* adsorbate-free Mo(110), one impact of a neutral 50 eV Ar atom, incident along the normal, on a line that passes 0.87 Å from Mo at the top and 0.84 Å from Mo 2.1 Å below the top, slab at 0 K: r2SCAN molecular dynamics (remark: one trajectory, not a mean) maximum depth d_max of Ar below the topmost host atom (negative above it) -0.50 Å, projectile–Mo d_min over the whole run 1.45 Å, largest recoil energy imparted to any one molybdenum atom of the target 17.50 eV